Calculated properties

- rhombohedral Ca2BiTaO6 in R3: r2SCAN shear modulus 51 GPa, modulus of elasticity 134 GPa